Relaxed structures from a DFT study of O on N's site at the perfect basal screw dislocation in AlN (P63mc)

They can include metastable forms and reference structures, such as a clean host or a free molecule. Learned potentials proposed many of the starting structures, and made any amorphous part.

The defect in the perfect supercell (Al288N287O, net moment 1 μB), relaxed in r2SCAN:
576
Lattice="16.144 -14.9349 0 16.144 14.9349 0 0 0 12.4276" pbc="T T T"
Al 14.353 -12.46 0.002
N 14.351 -10.559 0
N 19.733 -10.554 0
Al 12.557 -9.973 0
N 12.556 -8.072 -0.001
N 17.938 -8.069 0
Al 8.97 -7.486 -0.001
Al 14.349 -7.481 0
Al 19.732 -7.482 0.002
N 14.349 -5.581 0
N 19.732 -5.582 0
N 25.115 -5.582 0
Al 7.175 -4.998 0
Al 12.555 -4.994 -0.001
Al 17.938 -4.994 0
Al 23.321 -4.993 0.001
N 7.168 -3.095 0.001
N 12.554 -3.094 -0.001
N 17.938 -3.094 0
N 23.321 -3.094 0
N 28.702 -3.096 0.001
Al 8.964 -2.506 -0.001
Al 14.349 -2.506 -0.001
Al 19.732 -2.506 0
Al 25.115 -2.505 0
N 8.954 -0.605 0.001
N 14.347 -0.606 0
N 19.731 -0.606 0
N 25.114 -0.605 0
N 30.491 -0.606 0
Al 7.156 -0.013 0.006
Al 12.553 -0.017 0
Al 17.937 -0.018 0
Al 23.321 -0.017 0
Al 28.701 -0.015 0
N 7.176 1.886 0.001
N 12.555 1.882 -0.001
N 17.937 1.882 -0.001
N 23.32 1.883 0
N 28.702 1.885 0.001
Al 3.575 2.481 0.024
Al 14.349 2.471 -0.001
Al 19.731 2.47 -0.001
Al 25.114 2.471 0
N 14.349 4.37 -0.001
N 25.114 4.371 0
Al 7.178 4.968 -0.001
Al 12.555 4.96 0
Al 17.937 4.958 -0.001
Al 23.321 4.957 -0.001
N 12.556 6.86 0
N 17.938 6.859 -0.001
N 23.321 6.857 -0.001
Al 8.971 7.453 0
Al 12.558 9.94 0
Al 17.932 9.924 0
N 17.947 11.831 0.005
Al 14.352 12.43 0.003
Al 1.841 0.039 0.121
N 4.476 -3.105 1.546
Al 6.259 -2.488 1.548
N 6.199 -0.586 1.534
N 15.246 -13.051 1.557
Al 17.036 -12.443 1.559
N 11.66 -10.561 1.554
N 17.038 -10.546 1.557
Al 15.244 -9.966 1.555
Al 20.633 -9.971 1.556
N 9.865 -8.073 1.553
N 15.245 -8.067 1.553
N 20.63 -8.069 1.554
Al 11.659 -7.484 1.553
Al 17.041 -7.482 1.554
Al 22.424 -7.483 1.554
N 6.278 -5.59 1.551
N 11.658 -5.583 1.552
N 17.041 -5.582 1.553
N 22.424 -5.582 1.554
Al 9.865 -4.995 1.552
Al 15.247 -4.994 1.553
Al 20.63 -4.994 1.554
Al 26.012 -4.994 1.554
N 9.862 -3.095 1.551
N 15.246 -3.094 1.553
N 20.63 -3.094 1.554
N 26.012 -3.094 1.554
Al 11.656 -2.505 1.552
Al 17.04 -2.506 1.553
Al 22.424 -2.505 1.554
Al 27.806 -2.505 1.555
N 0.843 -0.647 1.568
N 11.652 -0.606 1.552
N 17.04 -0.606 1.553
N 22.423 -0.605 1.554
N 27.804 -0.605 1.554
Al 4.355 0.039 1.571
Al 9.857 -0.015 1.552
Al 15.245 -0.018 1.553
Al 20.629 -0.018 1.553
Al 26.011 -0.017 1.554
Al 31.373 -0.02 1.56
N 4.508 1.936 1.568
N 9.864 1.884 1.552
N 15.246 1.882 1.553
N 20.629 1.882 1.553
N 26.011 1.883 1.554
Al 6.293 2.49 1.558
Al 11.658 2.472 1.553
Al 17.04 2.47 1.553
Al 22.423 2.47 1.553
Al 27.805 2.473 1.554
N 6.289 4.389 1.554
N 11.659 4.372 1.553
N 17.04 4.371 1.553
N 22.422 4.37 1.553
Al 9.865 4.962 1.554
Al 15.245 4.959 1.553
Al 20.629 4.958 1.552
Al 26.01 4.961 1.553
N 9.866 6.862 1.554
N 15.245 6.859 1.553
N 20.628 6.859 1.551
Al 17.039 7.444 1.554
Al 22.424 7.445 1.552
Al 11.66 7.45 1.554
N 11.661 9.35 1.554
N 17.039 9.343 1.554
Al 15.242 9.93 1.555
Al 20.63 9.923 1.556
N 15.239 11.823 1.555
Al 17.029 12.411 1.562
N 17.938 -13.032 3.11
Al 14.35 -12.461 3.109
N 14.35 -10.56 3.108
N 19.732 -10.546 3.113
Al 12.556 -9.972 3.107
Al 17.936 -9.965 3.112
N 12.556 -8.072 3.106
N 17.938 -8.066 3.109
N 23.321 -8.067 3.11
Al 8.968 -7.484 3.106
Al 14.349 -7.482 3.107
Al 19.733 -7.482 3.108
N 8.966 -5.583 3.104
N 14.349 -5.582 3.107
N 19.733 -5.582 3.108
N 25.115 -5.582 3.108
Al 7.173 -4.993 3.103
Al 12.555 -4.994 3.106
Al 17.938 -4.994 3.107
Al 23.321 -4.994 3.108
N 7.164 -3.09 3.096
N 12.554 -3.094 3.104
N 17.938 -3.094 3.107
N 23.321 -3.094 3.108
N 28.7 -3.097 3.109
Al 3.587 -2.525 3.119
Al 8.96 -2.504 3.101
Al 14.348 -2.506 3.106
Al 19.732 -2.506 3.107
Al 25.115 -2.505 3.108
N 8.947 -0.604 3.097
N 14.347 -0.606 3.106
N 19.732 -0.606 3.107
N 25.114 -0.606 3.108
N 30.483 -0.607 3.115
Al 1.827 -0.005 3.052
Al 7.143 -0.014 3.09
Al 12.552 -0.017 3.105
Al 17.937 -0.018 3.106
Al 23.321 -0.017 3.107
Al 28.697 -0.016 3.112
N 7.177 1.885 3.109
N 12.554 1.883 3.106
N 17.937 1.882 3.106
N 23.32 1.882 3.107
N 28.699 1.885 3.108
Al 3.586 2.492 3.115
Al 8.969 2.472 3.108
Al 14.348 2.471 3.106
Al 19.732 2.47 3.106
Al 25.114 2.471 3.107
N 8.97 4.373 3.108
N 14.349 4.37 3.107
N 19.731 4.37 3.106
N 25.114 4.371 3.106
Al 7.179 4.969 3.11
Al 12.555 4.96 3.107
Al 17.937 4.957 3.107
Al 23.32 4.958 3.106
N 12.555 6.86 3.108
N 17.937 6.857 3.107
N 23.32 6.857 3.105
Al 14.349 7.447 3.109
Al 19.731 7.443 3.107
Al 8.971 7.454 3.108
N 14.349 9.345 3.11
N 19.732 9.342 3.106
Al 12.557 9.939 3.108
Al 17.936 9.93 3.109
N 17.938 11.824 3.108
Al 14.35 12.428 3.109
N 3.603 -0.648 3.159
N 0.91 -0.596 4.644
N 15.247 -13.049 4.662
Al 17.041 -12.461 4.663
N 11.66 -10.562 4.661
N 17.04 -10.557 4.664
Al 15.247 -9.971 4.662
Al 20.63 -9.966 4.665
N 9.866 -8.074 4.658
N 15.247 -8.07 4.66
N 20.631 -8.067 4.664
Al 11.659 -7.484 4.66
Al 17.041 -7.481 4.662
Al 22.424 -7.48 4.663
N 6.281 -5.59 4.657
N 11.658 -5.583 4.659
N 17.041 -5.581 4.661
N 22.424 -5.581 4.662
Al 9.864 -4.995 4.657
Al 15.247 -4.994 4.66
Al 20.63 -4.993 4.661
Al 26.012 -4.994 4.662
N 4.49 -3.115 4.664
N 9.861 -3.094 4.654
N 15.246 -3.094 4.659
N 20.63 -3.093 4.661
N 26.012 -3.094 4.662
Al 6.276 -2.507 4.658
Al 11.656 -2.506 4.657
Al 17.04 -2.506 4.66
Al 22.424 -2.506 4.661
Al 27.806 -2.505 4.663
N 6.281 -0.607 4.662
N 11.652 -0.606 4.656
N 17.039 -0.606 4.66
N 22.423 -0.606 4.661
N 27.803 -0.606 4.665
Al 4.489 -0.021 4.676
Al 9.855 -0.018 4.652
Al 15.245 -0.018 4.659
Al 20.629 -0.018 4.66
Al 26.011 -0.017 4.663
Al 31.402 -0.016 4.657
N 4.484 1.883 4.666
N 9.864 1.882 4.66
N 15.246 1.882 4.66
N 20.629 1.882 4.66
N 26.01 1.883 4.661
Al 6.277 2.475 4.66
Al 11.658 2.471 4.66
Al 17.04 2.47 4.66
Al 22.423 2.47 4.66
Al 27.804 2.473 4.662
N 6.279 4.375 4.662
N 11.659 4.371 4.661
N 17.04 4.369 4.66
N 22.423 4.37 4.66
Al 9.866 4.962 4.661
Al 15.246 4.958 4.661
Al 20.629 4.957 4.66
Al 26.01 4.961 4.66
N 9.867 6.862 4.662
N 15.246 6.857 4.661
N 20.629 6.857 4.659
Al 17.039 7.446 4.661
Al 22.424 7.445 4.658
Al 11.66 7.451 4.662
N 17.04 9.344 4.662
N 11.661 9.35 4.662
Al 15.249 9.941 4.661
Al 20.631 9.927 4.662
N 15.251 11.841 4.661
Al 17.045 12.441 4.655
N 17.94 -13.05 6.217
Al 14.352 -12.462 6.215
N 14.35 -10.561 6.215
N 19.733 -10.56 6.218
Al 12.557 -9.973 6.214
Al 17.938 -9.97 6.215
N 12.557 -8.073 6.213
N 17.939 -8.07 6.215
N 23.32 -8.072 6.216
Al 8.97 -7.486 6.212
Al 14.35 -7.483 6.214
Al 19.732 -7.481 6.216
N 8.97 -5.586 6.211
N 14.35 -5.583 6.213
N 19.732 -5.581 6.215
N 25.115 -5.583 6.215
Al 7.176 -4.999 6.21
Al 12.556 -4.995 6.212
Al 17.938 -4.993 6.214
Al 23.321 -4.993 6.215
N 7.177 -3.099 6.208
N 12.555 -3.095 6.21
N 17.938 -3.093 6.214
N 23.321 -3.093 6.215
N 28.705 -3.094 6.215
Al 3.589 -2.51 6.209
Al 8.969 -2.507 6.21
Al 14.349 -2.506 6.212
Al 19.732 -2.505 6.214
Al 25.116 -2.505 6.216
N 3.589 -0.61 6.222
N 8.97 -0.607 6.212
N 14.347 -0.606 6.212
N 19.731 -0.606 6.214
N 25.115 -0.606 6.217
N 30.503 -0.604 6.217
Al 1.795 -0.017 6.208
Al 7.179 -0.016 6.21
Al 12.553 -0.018 6.21
Al 17.937 -0.018 6.213
Al 23.321 -0.018 6.215
Al 28.707 -0.016 6.215
N 7.174 1.884 6.215
N 12.554 1.882 6.213
N 17.937 1.881 6.213
N 23.32 1.882 6.214
N 28.702 1.884 6.215
Al 3.587 2.474 6.218
Al 8.968 2.473 6.213
Al 14.348 2.471 6.213
Al 19.731 2.469 6.213
Al 25.114 2.471 6.214
N 8.969 4.373 6.215
N 14.349 4.37 6.214
N 19.731 4.369 6.213
N 25.114 4.371 6.213
Al 7.176 4.963 6.215
Al 12.556 4.961 6.214
Al 17.937 4.957 6.214
Al 23.32 4.958 6.213
N 12.557 6.861 6.215
N 17.937 6.856 6.214
N 23.321 6.858 6.212
Al 19.73 7.444 6.212
Al 8.97 7.452 6.215
Al 14.35 7.45 6.214
N 19.729 9.342 6.212
N 14.352 9.35 6.215
Al 12.559 9.941 6.215
Al 17.937 9.939 6.212
N 17.938 11.84 6.213
Al 14.356 12.432 6.215
N 15.249 -13.049 7.769
Al 17.043 -12.461 7.767
N 11.66 -10.563 7.767
N 17.043 -10.56 7.768
Al 15.248 -9.972 7.768
Al 20.629 -9.972 7.771
N 9.867 -8.075 7.765
N 15.248 -8.071 7.767
N 20.629 -8.072 7.77
Al 11.66 -7.484 7.766
Al 17.041 -7.481 7.767
Al 22.423 -7.483 7.769
N 6.28 -5.59 7.763
N 11.661 -5.584 7.766
N 17.04 -5.581 7.767
N 22.423 -5.583 7.768
Al 9.868 -4.997 7.764
Al 15.246 -4.993 7.766
Al 20.63 -4.992 7.768
Al 26.013 -4.994 7.768
N 4.488 -3.104 7.759
N 9.867 -3.097 7.763
N 15.245 -3.094 7.766
N 20.63 -3.093 7.768
N 26.015 -3.094 7.769
Al 6.281 -2.511 7.76
Al 11.66 -2.506 7.765
Al 17.04 -2.505 7.767
Al 22.424 -2.505 7.768
Al 27.81 -2.504 7.77
N 0.905 -0.604 7.777
N 6.281 -0.609 7.764
N 11.66 -0.607 7.765
N 17.039 -0.606 7.767
N 22.423 -0.605 7.768
N 27.813 -0.605 7.772
Al 4.487 -0.017 7.757
Al 9.869 -0.017 7.763
Al 15.245 -0.018 7.766
Al 20.629 -0.017 7.767
Al 26.016 -0.017 7.769
Al 31.399 -0.014 7.772
N 4.485 1.882 7.776
N 9.864 1.883 7.768
N 15.245 1.881 7.767
N 20.629 1.882 7.767
N 26.012 1.883 7.768
Al 6.278 2.473 7.769
Al 11.658 2.472 7.767
Al 17.039 2.47 7.767
Al 22.423 2.47 7.767
Al 27.806 2.471 7.768
N 6.279 4.373 7.769
N 11.659 4.372 7.768
N 17.039 4.369 7.767
N 22.423 4.369 7.766
Al 9.866 4.962 7.768
Al 15.246 4.96 7.767
Al 20.629 4.956 7.766
Al 26.011 4.96 7.766
N 9.867 6.862 7.768
N 15.247 6.86 7.768
N 20.63 6.855 7.764
Al 17.04 7.449 7.766
Al 22.423 7.444 7.764
Al 11.661 7.452 7.768
N 17.042 9.35 7.767
N 11.662 9.352 7.769
Al 15.248 9.941 7.768
Al 20.63 9.931 7.76
N 15.251 11.841 7.77
Al 17.044 12.432 7.769
N 17.938 -13.049 9.322
Al 14.35 -12.462 9.322
N 14.35 -10.561 9.32
N 19.734 -10.565 9.327
Al 12.557 -9.973 9.32
Al 17.939 -9.967 9.319
N 12.556 -8.072 9.32
N 17.94 -8.068 9.319
N 23.319 -8.073 9.322
Al 8.971 -7.487 9.319
Al 14.35 -7.482 9.32
Al 19.733 -7.479 9.321
N 8.972 -5.587 9.318
N 14.349 -5.582 9.32
N 19.732 -5.58 9.321
N 25.114 -5.583 9.321
Al 7.18 -5.003 9.314
Al 12.556 -4.995 9.319
Al 17.938 -4.993 9.321
Al 23.321 -4.993 9.321
N 7.182 -3.103 9.312
N 12.554 -3.095 9.32
N 17.938 -3.093 9.32
N 23.321 -3.093 9.321
N 28.708 -3.093 9.324
Al 3.59 -2.521 9.306
Al 8.973 -2.509 9.316
Al 14.349 -2.506 9.32
Al 19.732 -2.505 9.321
Al 25.116 -2.505 9.321
N 3.592 -0.619 9.307
N 8.974 -0.609 9.317
N 14.348 -0.606 9.32
N 19.731 -0.605 9.321
N 25.115 -0.605 9.321
N 30.514 -0.603 9.334
Al 1.798 -0.013 9.338
Al 7.188 -0.018 9.31
Al 12.554 -0.018 9.32
Al 17.937 -0.018 9.32
Al 23.321 -0.017 9.321
Al 28.713 -0.017 9.327
N 7.171 1.881 9.325
N 12.555 1.882 9.32
N 17.937 1.882 9.32
N 23.321 1.883 9.321
N 28.702 1.883 9.322
Al 3.583 2.472 9.329
Al 8.967 2.473 9.322
Al 14.349 2.471 9.32
Al 19.731 2.47 9.32
Al 25.115 2.471 9.321
N 8.967 4.372 9.322
N 14.349 4.37 9.32
N 19.731 4.37 9.32
N 25.114 4.371 9.32
Al 7.174 4.962 9.323
Al 12.556 4.961 9.32
Al 17.936 4.957 9.319
Al 23.321 4.957 9.319
N 12.557 6.862 9.321
N 17.936 6.856 9.319
N 23.321 6.857 9.317
Al 19.73 7.441 9.315
Al 8.97 7.452 9.321
Al 14.351 7.451 9.321
N 19.729 9.34 9.311
N 14.353 9.352 9.322
Al 12.56 9.942 9.322
Al 17.936 9.938 9.32
N 17.94 11.841 9.327
Al 14.36 12.433 9.326
N 4.501 -3.129 10.846
Al 4.53 -0.031 10.798
N 15.246 -13.049 10.874
Al 17.03 -12.445 10.865
N 11.66 -10.562 10.874
N 17.037 -10.546 10.867
Al 15.244 -9.966 10.873
Al 20.628 -9.965 10.878
N 9.866 -8.074 10.873
N 15.245 -8.067 10.874
N 20.63 -8.068 10.874
Al 11.66 -7.484 10.873
Al 17.041 -7.483 10.874
Al 22.423 -7.479 10.874
N 6.287 -5.594 10.87
N 11.659 -5.584 10.873
N 17.041 -5.582 10.874
N 22.423 -5.58 10.874
Al 9.865 -4.996 10.873
Al 15.247 -4.994 10.874
Al 20.629 -4.992 10.875
Al 26.012 -4.994 10.874
N 9.863 -3.095 10.874
N 15.246 -3.094 10.874
N 20.629 -3.093 10.874
N 26.012 -3.094 10.874
Al 6.29 -2.522 10.863
Al 11.657 -2.506 10.874
Al 17.04 -2.506 10.874
Al 22.424 -2.505 10.874
Al 27.807 -2.504 10.875
N 0.953 -0.585 10.933
N 6.292 -0.618 10.862
N 11.655 -0.606 10.875
N 17.04 -0.606 10.874
N 22.423 -0.605 10.874
N 27.806 -0.605 10.874
Al 9.861 -0.018 10.876
Al 15.245 -0.018 10.874
Al 20.629 -0.017 10.874
Al 26.013 -0.017 10.874
Al 31.421 -0.014 10.894
N 4.473 1.851 10.896
N 9.864 1.882 10.874
N 15.246 1.882 10.874
N 20.629 1.882 10.874
N 26.012 1.883 10.874
Al 6.275 2.471 10.882
Al 11.658 2.471 10.873
Al 17.04 2.47 10.874
Al 22.423 2.471 10.874
Al 27.806 2.473 10.875
N 6.274 4.369 10.876
N 11.659 4.371 10.873
N 17.04 4.37 10.874
N 22.423 4.371 10.873
Al 9.867 4.963 10.874
Al 15.246 4.959 10.873
Al 20.629 4.958 10.873
Al 26.011 4.96 10.874
N 9.867 6.862 10.874
N 15.247 6.858 10.873
N 20.63 6.861 10.872
Al 17.04 7.445 10.872
Al 22.427 7.441 10.872
Al 11.661 7.452 10.874
N 17.041 9.345 10.873
N 11.661 9.351 10.874
Al 15.251 9.944 10.875
Al 20.638 9.909 10.856
N 15.261 11.847 10.88
Al 17.054 12.448 10.887
O 3.684 -0.765 12.27
N 17.915 -12.999 12.415
Al 17.935 -9.971 12.426
N 23.321 -8.068 12.426
N 8.968 -5.585 12.426
Al 3.605 -2.625 12.396
Al 8.969 2.474 12.426
N 8.97 4.373 12.426
N 19.731 4.371 12.426
Al 14.35 7.448 12.426
Al 19.732 7.445 12.425
N 14.351 9.347 12.425
N 19.734 9.351 12.422
